Simulation summary

| compound | symmetry | case | functional | average outward relaxation of the first-neighbor shell around the defect [Å] | maximum change in position of a host atom [Å] |
|---|---|---|---|---|---|
| Li2TaNbO6 | R3, rhombohedral | neutral Nb monovacancy, 40 atoms per supercell | DFT-PBE | 0.287 | 0.789 |
| AlInO3 | R3c, rhombohedral | neutral Al monovacancy, 40 atoms per supercell | DFT (LDA) | 0.162 | 0.304 |
| CdO | P4_2/mnm, tetragonal | neutral O monovacancy, 32 atoms per supercell | DFT-r2SCAN | -0.220 | 0.245 |
| cubic PdSe2 | - | neutral Pd monovacancy, 24 atoms per supercell | DFT-PBE | 0.040 | 0.070 |